Calculated properties

Task: estimate the PBEsol result for the (010) surface of PdNiSi2 in P21/m (6.8 Å film).
Answer: mean density of states in a window of roughly ±0.2 eV centred on EF 0.401 states/eV per atom

Q: What does PBEsol give for cubic AuIn2 in Fm-3m, #225?
A: The E_f is -0.25 eV atom⁻¹.
Experiment gives it a formation enthalpy of -18 kcal/mol (298.15 K).

Q: What does PBE give for Zn substituting for In in InGaO3 in R32 (1 in 8)?
A: The a is 5.323 Å, the c is 14.09 Å, the ⟨d⟩ from the doped site to its 6 NNs is 2.177 Å and the relative change in volume per atom is -1.043 %.

Task: estimate the SCAN result for the (110) surface of rock-salt YN in Fm-3m (6.9 Å film) (remark: doubtful: it includes the strain energy of another functional's geometry).
Answer: E_surf 2.23 J m-2

Q: What does PBEsol give for the (0001) surface of SnO2 in P3121 (8.3 Å film)?
A: The conduction band minimum below the vacuum level is 5.59 eV.
As measured, SnO2 (P42/mnm) has an electron affinity of 4.8 eV.

Task: estimate the HSE06+D3(BJ) result for a (10-10)-oriented wurtzite zinc monoselenide surface in P6_3mc, #186 (thickness t = 10.5 Å).
Answer: calculated Eg^dir 2.698 eV
As measured, bulk ZnSe (wurtzite, P63mc) has a band gap of 2.8 eV (0 K, direct).

Task: estimate the optB88-vdW result for monoclinic AgPt3Au2 in C2, #5 (remark: doubtful: it includes the strain energy of another functional's geometry).
Answer: E_f 0.03 eV atom⁻¹

Q: What does PBE give for hexagonal HfMoN2 in P-6m2, #187?
A: The bulk modulus B is 287 GPa.

Q: What does HSE06 give for cubic iridium monosilicide in P2_13, #198?
A: The calculated Eg is 0.00 eV.

Task: estimate the r2SCAN result for rhombohedral Al2CS in R3m, #160.
Answer: orientationally averaged effective hole mass (harmonic average) 0.494 m_0

Q: What does GW (G0W0@PBE) give for rhombohedral ordered AlP0.5As0.5 in R3m, #160?
A: The calculated Eg is 2.00 eV.

Q: What does PBE give for orthorhombic ordered Ga0.5Al0.5Sb0.75As0.25 in Fmm2, #42?
A: The avg. distance from Sb to its 4 NNs is 2.684 Å.

Q: What does r2SCAN give for a neutral vacant silicon site (VSi) (site 2 of 5) in orthorhombic CSi7 in Amm2, #38 (32 atoms per supercell)?
A: The mean density of states in a window of roughly ±0.4 eV centred on EF is 0.156 states/eV per atom.

Q: What does PBE give for a (010)-oriented orthorhombic Mg3NiC4 surface in Immm, #71 (thickness t = 6.5 Å) (remark: doubtful: it includes the strain energy of another functional's geometry)?
A: The E_surf is 0.99 J m-2.

Q: What does r²SCAN+rVV10 give for a neutral hydrogen interstitial (H_i) in rutile manganous fluoride in P4_2/mnm, #136 (24 atoms per supercell) (remark: doubtful: the cell's symmetry or starting geometry may have kept it from a lower structure)?
A: The M_tot per cell is 0.035 μ_B.

Q: What does PET-OMat-S (machine-learned potential) give for a (11-20)-oriented trigonal copper indium oxide surface in P3m1, #156 (thickness t = 5.1 Å)?
A: The E_surf is 0.61 J m-2.